DFT results

Calculations on an O vacancy with added H near the interface of amorphous Al2O3 on amorphous SiO2 (1.2 Å into the amorphous Al2O3 from interface 1) with HSE06 hybrid DFT (remark: one site in one model; a metastable level; the passivant doesn't stay bonded at the defect; includes a wider rearrangement of the stack; its depth differs with its charge; this method missed its lab check) yield a transition level above valence band of amorphous Al2O3 (+3/+2) of 3.86 eV.